Compound & Symmetry & System & Method & Result & experimental value \\
\hline
ZnSiN2 & R3m & - & PET-OMat-S (machine-learned potential) & lowest zone-center optical phonon frequency (negative if imaginary) 175.6 cm-1 & - \\
IrLaSi$_3$ & I4mm & -2.25% biaxial strain in the (110) plane, other dimensions held & r2SCAN & lowest zone-center optical phonon frequency (negative if imaginary) 119.1 cm-1 & - \\
Sc$_2$Ca$_2$CAs$_2$ & P$\bar{6}$m2 & +2.4% uniaxial strain along [0001] & PBE & lowest zone-center optical phonon frequency (negative if imaginary) 73.90 cm-1 & - \\
MoWO$_6$ & P4cc & -1% biaxial strain in the (100) plane & CHGNet 0.3.0 (machine-learned potential) & lowest zone-center optical phonon frequency (negative if imaginary) -99.51 cm-1 & - \\
InCuSe & Cmme & - & SevenNet-l3i5 (machine-learned potential) & lowest zone-center optical phonon frequency (negative if imaginary) -26.86 cm-1 & - \\
TiS2 & P-3m1 & - & PBE+D3(BJ) & lowest zone-center optical phonon frequency (negative if imaginary) 167.2 cm-1 & - \\
NbRu & P4/mmm & +0.5% uniaxial strain along [110] & PBEsol & lowest zone-center optical phonon frequency (negative if imaginary) 138.1 cm-1 & - \\
MoWS$_2$Se$_2$ & P$\bar{6}$m2 & +2.4% biaxial strain in the (0001) plane & rev-vdW-DF2 & lowest zone-center optical phonon frequency (negative if imaginary) 24.38 cm-1 & - \\
TiW & Cmmm & -1% biaxial strain in the (001) plane & revPBE & lowest zone-center optical phonon frequency (negative if imaginary) 149.9 cm-1 & - \\
InCu$_2$ScO$_4$ & P$\bar{3}$m1 & - & LDA & lowest zone-center optical phonon frequency (negative if imaginary) 42.86 cm-1 & - \\
stishovite (SiO$_2$) & - & +1.2% uniaxial strain along [110] & PBEsol & lowest zone-center optical phonon frequency (negative if imaginary) 218.3 cm-1; relative permittivity ε$_r$ (electronic contribution, averaged over directions) 3.492 & unstrained SiO2 (amorphous): electronic permittivity = 2.098 (extrapolated from visible refractive index, refractive index dispersion) \\
MoSeTe & P63mc & - & LDA & lowest zone-center optical phonon frequency (negative if imaginary) 27.04 cm-1 & - \\